Q: What does GGA-PBE give for Ti4GeC3 (P-43m, #215)?
A: The volume per atom is 15.4 Å3/atom.

Task: estimate the PBE+D3(BJ) result for SbB7N8 (Cm, #8).
Answer: volume per atom 11.4 Å3/atom

Q: What does vdW-DF give for Sr2CuO4 (I4/mmm, #139) (-1.5% [001] uniaxial strain)?
A: The volume per atom is 14.0 Å3/atom.

Q: What does MACE-MPA-0 (machine-learned potential) give for Pb2HfTiO6 (P4/mmm, #123)?
A: The volume per atom is 13.5 Å3/atom.

Q: What does GGA-PBE give for MgCo2O4 (Pmmn, #59) (-1.2% biaxial strain parallel to (100))?
A: The volume per atom is 9.6 Å3/atom.

Task: estimate the Stillinger-Weber (force field) result for Cd4S3Se (P-43m).
Answer: volume per atom 25.5 Å3/atom

Q: What does PET-OMat-S (machine-learned potential) give for CrMoN2 (P-3m1) (-1.2% biaxial strain in the (0001) plane)?
A: The volume per atom is 9.1 Å3/atom.

Q: What does GGA-PBE give for Pb4SSeTe2 (C2, #5)?
A: The volume per atom is 32.5 Å3/atom.